Computed values

zeta′-Au5Sn by DFT (PBEsol) → E_form -0.06 eV/atom [experiment: formation enthalpy = -0.0601 eV/atom (ζ′, hcp)]
TiMn4Te4 (I4/m, #87) by DFT (PBEsol) (remark: doubtful) → E_form -0.19 eV/atom
ordered Hf0.5Ti0.5Ir2Zn (I-4m2, #119) by DFT (PBEsol) → E_form -0.60 eV/atom
Au5Cu4Ga2 (C2/m, #12) by DFT (PBEsol) → E_form -0.10 eV/atom
In3GaAlAsSb4 (Pm) by PET-OMat-S+D3(BJ) (machine-learned potential) → E_form -0.06 eV/atom
ScCr2Ga4 (I4/mmm, #139) by r2SCAN meta-GGA → E_form -0.22 eV/atom
Sr5NbV3O15 (P3m1) by DFT (PBEsol) → E_form -2.90 eV/atom
InAl2P2Sb (Imm2) by PBEsol+D3(BJ) (remark: doubtful: it includes the strain energy of another functional's geometry) → E_form -0.20 eV/atom
ZrTiSn2Te8 (Cm) by rev-vdW-DF2 → E_form -0.47 eV/atom
Cu2SiO3 (Cmc2_1, #36) by SevenNet-0 (machine-learned potential) → E_form -1.49 eV/atom
MgMo4Ir5 (P4/mmm, #123) by SevenNet-l3i5 (machine-learned potential) → E_form -0.31 eV/atom
HfNb2VN4 (P3m1, #156) by HSE06 hybrid DFT (remark: doubtful: it includes the strain energy of another functional's geometry) → E_form -1.27 eV/atom
Hf2TaZr3GaBi2 (Amm2) by MACE-MPA-0 (machine-learned potential) → E_form -0.30 eV/atom
Sc4Ir2CuAgAl8 (Cm, #8) by r2SCAN meta-GGA → E_form -0.70 eV/atom
PrY3Cu8P8 (I4mm, #107) by DFT (PBEsol) → E_form -0.70 eV/atom
PbCd2ZnSe4 (Cm) by DFT (PBEsol) → E_form -0.48 eV/atom
TiTa2Ge3Si3 (C2, #5) by DFT (PBEsol) → E_form -0.49 eV/atom
ordered Al0.125In0.875P0.25Sb0.75 (Pm, #6) by r2SCAN meta-GGA → E_form -0.22 eV/atom
Mo2Ir5Pt (Amm2, #38) by DFT (PBEsol) → E_form -0.31 eV/atom
Pd3Ag2Sn (P2/m, #10) by optPBE-vdW (remark: doubtful: it includes the strain energy of another functional's geometry) → E_form -0.25 eV/atom
SrPb2Zr3F18 (Immm, #71) by SevenNet-0+D3(BJ) (machine-learned potential) → E_form -3.35 eV/atom
FeCo3B4 (Pm, #6) by PET-OMat-S (machine-learned potential) → E_form -0.37 eV/atom
ordered Zn0.6Cd0.4S0.8Se0.2 (P1, #1) by DFT (PBEsol) → E_form -0.72 eV/atom
CsPdO6I (P312, #149) by r2SCAN meta-GGA → E_form -0.75 eV/atom